Calculated properties

[r2SCAN] Y3PtIn3Ge2 [P-62m]: partial DOS of Y 4d states at EF per eV and Y atom = 0.64, partial DOS of Pt 5d states at EF per eV and Pt atom = 0.38, partial DOS of In 5s states at EF per eV and In atom = 0.096, partial DOS of In 5p states at EF per eV and In atom = 0.26, partial DOS of Ge 4s states at EF per eV and Ge atom = 0.075, partial DOS of Ge 4p states at EF per eV and Ge atom = 0.14
[r2SCAN] Fe2Ni5Cu [I4/mmm]: magnetisation μ0M = 1.29 T, spin polarization at EF = -41 %
[r2SCAN+rVV10] SrLa4Y3Te8 [R-3m]: imaginary part of the interband dielectric function at 0.5 eV = 12, imaginary part of the interband dielectric function at 0.75 eV = 3.5, imaginary part of the interband dielectric function at 1 eV = 2.2, imaginary part of the interband dielectric function at 1.25 eV = 2.2, imaginary part of the interband dielectric function at 1.5 eV = 2.6, imaginary part of the interband dielectric function at 2 eV = 2.8
[r2SCAN+rVV10] C16H16BrNO5 [P21]: N 2p PDOS per atom integrated over occupied states = 3.3, band center ε_2p − E_VBM of occupied N states = -4.52 eV, Br 4p PDOS per atom integrated over occupied states = 5.0, band center ε_4p − E_VBM of occupied Br states = -2.98 eV
[r2SCAN] Hf3Al2 [P4_2/mnm]: E_form = -0.38 eV/atom
[r2SCAN] Sc2NiGeSi [C2/m]: V/N = 16.5 Å³/atom
[r2SCAN] Ti2MnAl [P4/mmm]: C_abs/V of a small sphere in water (400–700 nm) = 7.3 μm²/μm³, C_abs/V of a small sphere in water (700–1350 nm) = 2.9 μm²/μm³
[r2SCAN] V2Rh3Ge [Cmmm]: E_form = -0.45 eV/atom
[r2SCAN+rVV10] (NH4)2Si(NH3)S3·2NH3 [P-1]: E_form = -0.47 eV/atom
[r2SCAN+rVV10 shifted to the HSE06 gap] C2H10N2Nd2O16S4 [P-1] (remark: 4f levels left out): direct-transition absorption onset at α = 1 × 10⁴ cm⁻¹ = 7.81 eV, calculated onset energy in excess of the band gap Eg = 0.15 eV, direct-transition absorption onset at α = 10 × 10⁴ cm⁻¹ = 7.94 eV, direct optical absorption coefficient α at λ = 589 nm = 0.00 per μm, ideal solar conversion efficiency of a 0.5 micron thick PV cell without phonon-assisted absorption = 0.0 %
[r2SCAN] K2Cr2GeS6 [C2/m]: conduction-band density-of-states effective mass = 3.4 m_e, Nc at 300 K = 1.5e+20 per cm³, ΔE to next CB (same spin) = 0.03 eV, hole effective mass = 2.2 m_e, mdh* = 5.2 m_e, effective valence band density of states (300 K) = 3e+20 per cm³
[r2SCAN] Cs2Be2O3 [P2_1/c]: calculated bandgap = 3.80 eV